{"compound": "glassy SiAlLiOx (Si:Al:Li = 59:33:8)", "method": "r2SCAN+rVV10", "remark": "a learned potential made the glass; the cells have voids; this method failed its lab check; its conductivities tend to be low", "Allen-Feldman thermal conductivity (100 K) [W/(m K)]": 0.475, "Allen-Feldman thermal conductivity (150 K) [W/(m K)]": 0.683, "Allen-Feldman thermal conductivity (200 K) [W/(m K)]": 0.830, "Allen-Feldman thermal conductivity (250 K) [W/(m K)]": 0.937, "Allen-Feldman thermal conductivity (400 K) [W/(m K)]": 1.12, "Allen-Feldman thermal conductivity (500 K) [W/(m K)]": 1.19}
{"compound": "glassy Ge–Si–Se (14 at.% Ge, 23 at.% Si and 63 at.% Se)", "method": "r2SCAN with HSE06's shift", "remark": "a learned potential made the glass", "refractive index at 1550 nm": 2.287}
{"compound": "glassy Ge–As–Se (32 at.% Ge, 32 at.% As and 36 at.% Se)", "method": "r2SCAN+rVV10", "remark": "a learned potential made the glass; this method failed its lab check; its conductivities tend to be low", "Allen-Feldman thermal conductivity (100 K) [W/(m K)]": 0.163, "Allen-Feldman thermal conductivity (150 K) [W/(m K)]": 0.175, "Allen-Feldman thermal conductivity (200 K) [W/(m K)]": 0.180, "Allen-Feldman thermal conductivity (250 K) [W/(m K)]": 0.182, "Allen-Feldman thermal conductivity (400 K) [W/(m K)]": 0.185, "Allen-Feldman thermal conductivity (500 K) [W/(m K)]": 0.186}
{"compound": "glassy InGaZnO (atomic ratio In:Ga:Zn:O = 14.3:14.3:14.3:57.1)", "system": "substitutional C impurity at the Ga site (C_Ga)", "method": "HSE06", "remark": "this method failed its lab check; a learned potential made the glass; often metastable", "standard deviation over sites of the transition level above valence band (+1/-1) [eV]": 0.20}
{"compound": "amorphous As18S82", "method": "r2SCAN+rVV10", "remark": "a learned potential made the glass; this method failed its lab check; its conductivities tend to be low", "Allen-Feldman thermal conductivity at 300 K [W/(m K)]": 0.155, "thermal diffusivity at 300 K [mm²/s]": 0.115}
{"compound": "glassy Si–Te (23 at.% Si and 77 at.% Te)", "method": "r2SCAN", "remark": "a learned potential made the glass", "static dielectric constant": 16.881}
{"compound": "amorphous Hf74La26 oxynitride with 27% N", "method": "r2SCAN+rVV10", "remark": "a learned potential made the glass", "electronic dielectric constant": 5.11, "static dielectric constant": 24.5}
{"compound": "glassy Ge–P–Te–Se (15 at.% Ge, 15 at.% P, 35 at.% Te and 35 at.% Se)", "method": "r2SCAN+rVV10", "remark": "a learned potential made the glass; this method failed its lab check; its conductivities tend to be low", "Allen-Feldman thermal conductivity (600 K) [W/(m K)]": 0.124}
{"compound": "amorphous Ge31As12Se57", "method": "r2SCAN+D3", "remark": "a learned potential made the glass", "formation energy [eV/atom]": -0.131}
{"compound": "glassy Sn–Se (5 at.% Sn and 95 at.% Se)", "method": "r2SCAN+rVV10", "remark": "a learned potential made the glass", "mean Born charge (Se) [e]": -0.15, "mean Born charge (Sn) [e]": 2.91}
{"compound": "glassy Sn-In-O (cation ratio Sn:In = 64:36)", "method": "r2SCAN+rVV10", "remark": "a learned potential made the glass", "electronic dielectric constant": 4.31, "static dielectric constant": 15.2}
{"compound": "glassy TaNbZrHfOx (Ta:Nb:Zr:Hf = 54:21:15:10)", "method": "r2SCAN+rVV10", "remark": "a learned potential made the glass; this method failed its lab check; its conductivities tend to be low", "Allen-Feldman thermal conductivity (600 K) [W/(m K)]": 0.878}
{"compound": "glassy TiWNbOx (Ti:W:Nb = 66:22:12)", "method": "r2SCAN+rVV10", "remark": "a learned potential made the glass", "harmonic heat capacity (500 K) [J/(g K)]": 0.598, "harmonic heat capacity (600 K) [J/(g K)]": 0.621}
{"compound": "amorphous Si30Ge28Se37Te5", "method": "r2SCAN", "remark": "a learned potential made the glass", "static dielectric constant": 13.299}
{"compound": "glassy Ge–Te–Se–S (30 at.% Ge, 26 at.% Te, 20 at.% Se and 24 at.% S)", "method": "r2SCAN+rVV10", "remark": "a learned potential made the glass; this method failed its lab check; its conductivities tend to be low", "Allen-Feldman thermal conductivity (600 K) [W/(m K)]": 0.144}
{"compound": "glassy HfAlSiZrOx (Hf:Al:Si:Zr = 62:22:8:8)", "method": "r2SCAN+rVV10", "remark": "a learned potential made the glass; this method failed its lab check; its conductivities tend to be low", "Allen-Feldman thermal conductivity (100 K) [W/(m K)]": 0.369, "Allen-Feldman thermal conductivity (150 K) [W/(m K)]": 0.522, "Allen-Feldman thermal conductivity (200 K) [W/(m K)]": 0.642, "Allen-Feldman thermal conductivity (250 K) [W/(m K)]": 0.732, "Allen-Feldman thermal conductivity (400 K) [W/(m K)]": 0.882, "Allen-Feldman thermal conductivity (500 K) [W/(m K)]": 0.929}